DFT results

compound, symmetry, system, functional, remark, result
"interface of In0.25Al0.75N with GaN, strained to GaN (0001)", -, -, HSE06+SOC, this method failed a lab check: barrier for holes, band offset VBM(In0.25Al0.75N) − VBM(GaN) -0.307 eV
Cr(110) on LaInO3(010) (orthorhombic perovskite structure), -, -, r2SCAN+rVV10 with HSE06 band edges, the interface didn't stay intact, Ec − EF at the interface 0.78 eV
Sr2GaSbO6, I4/m, Fe on Ga's site, r2SCAN with HSE06 band edges, -, (2+/+) double donor level above the valence band 0.96 eV
amorphous La2Si2O7, -, "interstitial silver atom (Ag(i)), site average", hybrid DFT (HSE06), this method failed its lab check; a learned potential made the glass, (2+/+) double donor level above the valence band 0.90 eV; (2+/+) double donor level below the conduction band 4.93 eV; (+/0) donor level above the valence band 4.45 eV; (+/0) donor level below the conduction band 1.39 eV
SrIrGe3, I4mm, -, DFT (r2SCAN), -, magnitude of CQ(Ir) 25.7 MHz; Ir NQR frequency ν_NQR (highest line) 12.9 MHz
Pd4Zn3In2, C2/m, -, DFT (r2SCAN), -, Ranganathan–Ostoja-Starzewski anisotropy index 1.3
K2AuAs, Cmcm, -, r2SCAN+rVV10, -, magnitude of CQ(Au) 665 MHz; Au NQR frequency ν_NQR (highest line) 334 MHz
SrBiRuO6, P-31c, -, r2SCAN+SOC, -, orbital moment of Ru with magnetisation in the [0.06 0 1] direction -0.019 μB; orbital moment of O with magnetisation in the [0.06 0 1] direction 0.002 μB; μ_orb of Ru (spins ∥ [120]) -0.015 μB; μ_orb of O (spins ∥ [120]) 0.002 μB
amorphous AlN, -, "Ru on Al's site, mean over sites, Fermi level at the valence band's top, against hcp Ru and fcc Al", DFT (r2SCAN), the same calculation in HSE06 failed its lab check in oxides; a learned potential made the glass, formation energy for q = +3 5.25 eV; formation energy for q = +2 4.64 eV; formation energy for q = +1 4.64 eV; formation energy for q = 0 5.64 eV; formation energy for q = -1 7.44 eV
CrMnCo2, P4/mmm, -, DFT (r2SCAN), -, K0 141 GPa
Mg2ZnRuO6, R3, -, DFT (r2SCAN), -, rms vibrational amplitude of oxygen in the c direction at 298 K 0.083 Å; rms displacement of O perpendicular to c at 298 K 0.079 Å
Hf7ZrO16, P-1, "iron at the hafnium position (Fe(Hf)), on the 2i (0.33, 0.59, 0.47) site", r2SCAN with HSE06 band edges, further charges may be stable, (+/0) donor level above the valence band 1.16 eV; (0/-) acceptor level above the valence band 1.28 eV